Calculated properties

* Mg$_3$CrS$_4$ (I4/mcm, #140): r²SCANh net spin moment 0.50 μ_B/atom
* Bi (I41/acd): r²SCAN+rVV10 net spin moment 0.00 μ_B/atom